Calculations on BaGa (P-1) with r2SCAN meta-GGA yield a density of states within about 0.2 eV of the Fermi energy of 0.584 states/eV per atom, a shear modulus (VRH average) of 14.19 GPa, a Young's modulus (Voigt–Reuss–Hill average) of 35.91 GPa, a Poisson's ratio (Hill) of 0.265, a longitudinal acoustic velocity (polycrystalline average) of 2.941 km s⁻¹ and an isotropic aggregate VS of 1.663 km s⁻¹.